Simulation summary

At the GGA-PBEsol level, the (10-10) surface of Co2PtSi6 (P-3m1) (6.6 Å film) shows a work function φ of 4.9 eV.

At the vdW-DF-C09 level, a (100)-oriented surface of orthorhombic N₂VW (Imm2) (thickness t = 5.6 Å) shows a work function φ of 4.3 eV.

According to GGA-PBEsol, a (001)-oriented surface of monoclinic Ni₃Sb₂Sn₂ (C2/m) (thickness t = 5.1 Å) has a work function φ of 4.3 eV.

At the GGA-PBE level, a (101)-oriented surface of tetragonal Na₂Zn (I4/mcm) (thickness t = 11.2 Å) shows a work function φ of 2.7 eV.

At the LDA level, an ultrathin sheet of monoclinic HfSe₂Te₂Ti (Pm) (layer number N = 1) (remark: doubtful) shows a work function φ of 5.2 eV.

According to rev-vdW-DF2, an ultrathin sheet of monoclinic C₂CoN₂S₂ (C2/m) (thickness of 2 layers) has a work function φ of 4.8 eV.

At the WC level, the (11-20) surface of TiTaC2 (R-3m) (7.7 Å film) shows a work function φ of 3.8 eV.

At the GGA-PBE level, the (010) surface of α-ZrSi (Pnma) (7.6 Å film) shows a work function φ of 3.5 eV.

According to GGA-PBEsol, a (010)-oriented surface of orthorhombic NbSi₄Ti (Amm2) (thickness t = 3.5 Å) has a work function φ of 4.7 eV.

At the r2SCAN+rVV10 level, an ultrathin sheet of hexagonal SSeTi (P6₃mc) (thickness of 4 layers) shows a work function φ of 5.6 eV.

At the PBE+D3(BJ) level, a (010)-oriented surface of orthorhombic CdMgO₄Zn₂ (Amm2) (thickness t = 8.0 Å) shows a work function φ of 4.9 eV.

According to r²SCAN, a (10-10)-cut slab of molybdenum monocarbide (≈10 Å thick, C → As substitution at the outermost C sites) has a work function φ of 5.0 eV.